Task: estimate the HSE06 on r2SCAN geometries result for a Ga atom (bonded to 4 O; 3.49 Å from the defect) at an O vacancy holding one H (charge +1; as H on metal; the missing O was bonded to 2 Ga and 2 Zn; nearest metals Zn at 1.8 Å, Ga at 1.9 Å, Ga at 2.4 Å, Zn at 2.4 Å and Ga at 3.5 Å) in amorphous multicomponent oxide with In, Ga and Zn cations in a mole ratio of 1:3:6 (remark: such values missed their lab check; a learned potential made the glass).
Answer: nuclear quadrupole coupling constant C_Q of ⁷¹Ga -19.7 MHz

Q: What does rev-vdW-DF2 on r2SCAN+rVV10 geometries give for the reaction Si-O + H2S → Si-SH + H-O of one molecule with one Si-O bond in amorphous Si2N2O (lowest found in a search over such bonds) (remark: the same calculation in r2SCAN+rVV10 missed its lab check on reaction energies; a learned potential made the glass; the attacked bond doesn't fully break)?
A: The ΔE$_r$ with respect to the isolated gas molecule and the empty glass host (exothermic if < 0) is 0.01 eV.

Q: What does r2SCAN + transition-state theory give for H interstitial in low-density amorphous InGaZnO$_4$ (5.24 g/cm³) (number of atoms: 168, sample index: 6) (remark: a learned potential made the glass; not checked against measurements)?
A: The H/D diffusivity ratio, D$_H$/D$_D$, at 100 °C is 3.4 and the H/D diffusivity ratio, D$_H$/D$_D$, at 200 °C is 2.5.

Q: What does RPBE ΔSCF on r2SCAN+rVV10 geometries give for an F atom (bonded to Ti, and to Mo of the surface; one of 3 alike) of intact adsorbed TiF4 on clean (110) surface of molybdenum (coverage 0.89 × 10¹⁴ cm⁻²) (remark: not checked against measurements)?
A: The BE(F 1s) + Φ(adsorbate-free surface) − BE(F 1s, F bonded to Ti in TiF$_4$ gas) is -3.80 eV.

Q: What does r2SCAN on HSE06 geometries give for the vacancy–scandium complex (V$_\text{C}$–Sc$_\text{Si}$) in 4H-silicon carbide (space group P6$_3$mc) (4H, charge state -2, S = 1/2, hexagonal C and quasi-cubic Si sites, approximately Cs symmetry)?
A: The total carbon spin population is 0.25 electrons, the total scandium spin population is 0.21 electrons and the total silicon spin population is 0.54 electrons.

Task: estimate the r2SCAN+rVV10 result for a Cl atom (bonded to W, and to 2 Cu of the surface; one of 2 alike) of intact adsorbed WCl5 on bare Cu(111) (coverage 1.14 per nm²) (remark: may be in another magnetic state).
Answer: d(Cl–W) 2.51 Å, distance from Cl to the nearest surface Cu atom 2.44 Å, longest adsorbate–surface Cl–Cu bond 2.47 Å and perpendicular height above the outermost heavy atom of the adsorbate-free substrate 2.1 Å

Q: What does PBEsol on r2SCAN+rVV10 geometries give for an MFM capacitor at V = 0 (film: Pca21 HfO$_2$ (111), both electrodes: Ru (0001)) (6 cation planes thick, hcp Ru strained to fit the film, abrupt single-domain model, polarization counted from cubic fluorite, with 1/2 N added for each outermost cation at its top interface, polarized away from the top interface) (remark: not checked against measurements; includes any change in the interface's reconstruction)?
A: The uncorrected N incorporation energy at the stoichiometric interface, referenced to N$_2$ at 0 K is -0.53 eV per N added.

Task: estimate the binary-encounter-Bethe (BEB) theory on G0W0 levels//ωB97X-D3(BJ) result for gaseous InCl(NEtMe) (name: chloro(ethylmethylamido)indium) (remark: not checked against measurements).
Answer: position of the maximum in the electron ionisation cross-section 71 eV

Q: What does r2SCAN meta-GGA give for the recoil ejection of Si from the surface of Cl/Si(100) at a coverage of 10.2 nm⁻² (substrate initially bare with p(2×2) buckled dimers) (kick along the outward normal to the Si atom and not to its ligands, which has 1 Si-Si and 3 Si-Cl bonds to the surface or its ligands and lies 1.03 Å below the highest atom, 1.18 nm² cell at 0 K)?
A: The length of its Si-Si bond to the surface or its ligands (before the kick) is 2.38 Å, the mean length of its Si-Cl bonds to the surface or its ligands (before the kick) is 2.04 Å and the avg. Bader charge (bonded Cl neighbors, pre-kick) is -0.72 e.

Q: What does PBEsol ΔSCF on r2SCAN+rVV10 geometries give for a Ti atom (in C6H15O3Ti; bonded to 3 O, and to 2 O of the surface) of the adsorbed product of the step O-H* + Ti(OEt)4 → O-Ti(OEt)3* + EtOH on anatase TiO$_2$(001) hydroxylated to 4.7 terminal OH groups/nm² (coverage 0.78 × 10¹⁴ cm⁻²) (remark: not checked against measurements; the real surface's full reconstruction is left out; the product may have lower forms; less sure for a transition metal in a compound)?
A: The core-level Ti 2p3/2 binding-energy shift (relative to Ti bonded to 4 O in gaseous Ti(OEt)4) is 0.41 eV.

Q: What does DD-RSH-CAM give for a palladium dopant on an aluminum site (Pd$_\text{Al}$) in luzonite Ga$_3$AlAs$_4$ (space group P$\bar{4}$3m) (atomically ordered alloy) (remark: unreliable, as a larger cell changes the relaxation energy greatly)?
A: The d$_{FC}$ (electron capture, initial charge state 0) is 0.18 eV and the average phonon energy for electron capture in charge state 0 is 20 meV.

Q: What does ωB97M-V/SMD//B3LYP-D4 give for the breaking of the Si–N bond by an aqueous H$_2$F$_3$⁻ ion in a Si(OSiH$_3$)(NH$_2$)$_2$-NHSiH$_3$ cluster representing silicon oxynitride (extra explicit waters: 3, etchant: 1 M, mechanism: associative) (remark: this method missed its lab check; probably overstates the barrier, as another protonated group would leave first; ωB97M-V's Si-N barriers are far below those from measured etch rates)?
A: The largest free energy barrier at 25 °C measured from the reactants or any preceding minimum is 57.5 kJ/mol and the log10 of the pseudo-first-order Eyring rate constant per bond in s⁻¹ at 25 °C and 1 mol/L etchant is 2.7.

Q: What does rev-vdW-DF2 give for the reaction CH3CH2I* → CH2CH2I* + H* on Ru(0001) precovered with 2.9 PF3 per nm² (1.02 nm² cell) (remark: not checked against measurements; an adsorbed state may be short-lived)?
A: The ΔE$_{rxn}$ (species adsorbed separately) is -0.09 eV.

Task: estimate the r2SCAN+rVV10 result for polar orthorhombic Hf$_{0.5}$Zr$_{0.5}$O$_2$ (space group Pca2_1) with 12.5% of the cations replaced by La and 6.25% of the anions replaced by F (cell and ions relaxed to zero stress, single Hf$_{14}$Zr$_{14}$La$_4$O$_{60}$F$_4$ SQS cell) (remark: not checked against measurements).
Answer: average high-frequency dielectric constant ε$_∞$ 4.70

Q: What does DFT-LDA give for wurtzite AlN with Mg and Hf substituting for 12.5% and 12.5% of all cations, respectively, and successively filling neighboring (0001) planes (zero stress, Al$_{36}$Mg$_6$Hf$_6$N$_{48}$ supercell, lowest-energy unconstrained polarization switching path found for 48 formula units) (remark: not checked against measurements)?
A: The switching barrier E$_b$ is 83.0 meV per formula unit.

Task: estimate the r2SCAN meta-GGA result for N on O's site next to Si on Zn's site in wurtzite ZnO (space group P63mc) (charge +1, Cs symmetry, local vibrational mode: the highest of 10, shared by the defect's N and Si) (remark: its lab check passed, but had no case like this).
Answer: harm. freq. 925 cm⁻¹, harmonic LVM frequency ω with ³⁰Si instead of ²⁸Si as the defect Si atom 915 cm⁻¹ and ν̃_harm (¹⁴N → ¹⁵N at the defect's N) 904 cm⁻¹

Q: What does optB88-vdW//rev-vdW-DF2 give for the reaction SiH$_3$CH$_3$* → CH$_3$* + SiH$_3$* on Si-terminated NiSi$_2$(111) precovered with 1.7 PF$_3$ per nm² (slab area 1.15 × 10⁻¹⁴ cm² per cell) (remark: the same calculation in rev-vdW-DF2 missed its lab check on clean surfaces' barriers; it binds differently on the clean surface)?
A: The TS energy shift, covered minus clean surface, gas-referenced is -0.08 eV.

Task: estimate the r2SCAN on HSE06 geometries result for N on O's site next to Si on Hf's site in HfSiO4 (space group I41/amd) (charge 0, spin 1/2, about Cs symmetry, nucleus: O with 2 Si at 1.66 to 1.80 Å and 1 Hf at 2.48 Å, 2.64 Å from the atom with the most spin, mean of 2 alike).
Answer: ¹⁷O quadrupole coupling constant -5.69 MHz and Voronoi atomic spin population ρ 0.020 electrons

Q: What does HSE06 ΔSCF on r2SCAN+rVV10 geometries give for a surface Al atom (bonded to 3 N, and to C of the adsorbate; 1.6 Å below the adsorbate-free surface's top heavy atom) beside reacted InMe3 (split into C2H6In (on Al and F) and CH3 (on Al)) on AlN(0001), with three F for every four top Al atoms (coverage 1.00 per nm²) (remark: its lab check passed, but had no case like this; the slab has an unscreened polarization field; the slab's own field lowers the top's lines by roughly 0.55 eV against the substrate's; other products may be lower)?
A: The E$_B$(Al 2p3/2) − E$_B$(substrate Al 2p3/2) is -0.91 eV.

Q: What does PBEsol on HSE06 geometries give for the vacancy–beryllium complex (V$_\text{As}$–Be$_\text{Ga}$) in gallium arsenide (charge -1, spin 1/2, about Cs symmetry, nucleus: As with 4 Ga at 2.44 to 2.49 Å, 2.49 Å from the atom with the most spin, mean of 2 alike) (remark: this charge is never the stable one)?
A: The ⁷⁵As nuclear quadrupole coupling constant is 28.2 MHz and the Voronoi atomic spin population ρ is 0.055 electrons.

Q: What does HSE06 hybrid DFT give for tetragonal (P42/nmc) Hf$_{0.5}$Zr$_{0.5}$O$_2$ co-doped with 3.12 at.% Sr and 3.12 at.% W (cation basis) (cell and ions relaxed to zero stress, single Hf$_{15}$Zr$_{15}$SrWO$_{64}$ SQS cell) (remark: not checked against measurements; the tetragonal cell is distorted, and is tetragonal only on average)?
A: The shortest pseudocubic lattice parameter is 5.086 Å, the intermediate edge length of the pseudocubic cell is 5.101 Å and the largest pseudocubic lattice parameter is 5.221 Å.

Q: What does RPBE//rev-vdW-DF2 give for SiH$_2$Cl$_2$* dissociation into SiHCl$_2$* and H* on the Si-terminated (112) surface of tetragonal WSi$_2$ with 14.5 preadsorbed O atoms per nm² (slab area 1.24 × 10⁻¹⁴ cm² per cell) (remark: not checked against measurements; the surface itself rearranges; it may split as it lands; the layer rearranges into a higher form than its reference, and a lower one may exist; an adsorbed state may be short-lived; the layer rearranges into a lower form than its reference; the layer has a lower arrangement that the search missed; may include a further rebuilding of the surface)?
A: The ΔE$_{rxn}$ (species adsorbed separately) is 0.96 eV.

Task: estimate the TASK on r2SCAN geometries result for AlSb (F-43m) with O on 6.25% of the Sb sites (1.1×10²¹ cm⁻³) (periodic array of neutral dopants, at the undoped r2SCAN+rVV10 lattice, site symmetry 3m, no spin-orbit coupling) (remark: not checked against measurements).
Answer: theoretical mean energy of the minority-spin in-gap impurity band above the valence band maximum 1.66 eV, theoretical lower edge of the spin-down (minority) in-gap impurity band relative to E$_V$ 1.15 eV, theoretical E$_{top}$ − E$_{VBM}$ of the minority-spin in-gap impurity band 1.84 eV, band filling of the minority-spin impurity states in the gap 0.0 %, O-projected weight of the in-gap impurity band (minority spin) 8 % and degree of localisation of the minority-spin in-gap impurity band on the atoms neighbouring O 26 %

Q: What does LAK with a full core hole on r2SCAN geometries give for an O atom (neighbours Ga at 1.89 Å (which has 5 O), In at 2.06 Å (6 O), In at 2.25 Å (5 O)) in amorphous In-Ga-Zn oxide (In:Ga:Zn = 2:2:1) (defect-free, quenched sample 6, 1 eV broadening, energy scale calibrated to ZnO's measured peak) (remark: not checked against measurements; a learned potential made the glass)?
A: The O K-edge absorption cross section at the 1st of 3 peaks is 0.93 Mb, the O K-edge absorption cross section at the 2nd of 3 peaks is 0.61 Mb and the O K-edge absorption cross section at the 3rd of 3 peaks is 0.75 Mb.